Simulation summary

LDA gives Si at the N position (SiN) (6-fold site) in YZn3N3 (P63/mmc) (doped with 16.7% silicon) (remark: doubtful) a total spin magnetic moment of the cell of 0.001 μ_B and a largest on-site spin moment of 0.000 μ_B. HSE06 predicts that W substituting for Bi in Bi2Ge3O9 (P63/m) (1 in 4) (remark: doubtful: two programs disagree under PBEsol) has a largest on-site spin moment of 1.563 μ_B. HISS gives a thin film exposing the (100) face of FeSb2O6 (approx. thickness 9 Å, S instead of the outermost O) (remark: doubtful: the run may have ended in a false, metastable or unconverged electronic or spin state) a magnetic moment per atom of 0.44 μB per atom. r2SCAN+rVV10 gives manganese hexafluorotitanate (MnTiF6) (Fm-3m) a formation energy from the elements of -3.43 eV per atom. r2SCAN+rVV10 gives Te at the Se position (TeSe) (next to 3 Mo) in ordered W0.25Mo0.75SSe (Pmm2) (on 1 of 8 sublattice sites) a computed width of the largest electronic gap close to EF of 0.894 eV and a computed occupied-unoccupied gap of 0.894 eV. HSE06 predicts that As at the Ge position (AsGe) (8-fold site) in CaZn4Ge3 (P4/mmm) (on 1 of 12 sublattice sites) has an electronic DOS in a window of about ±0.4 eV centered on the Fermi energy of 0.146 states/eV per atom. LDA+U predicts that the (010) surface of Li3SbNi2O6 (C2/m) (13.4 Å film) has a VBM depth below vacuum of 5.53 eV. PBEsol predicts that Au2Ag2SnBi (I4mm) has a formation energy from the elements of -0.07 eV per atom.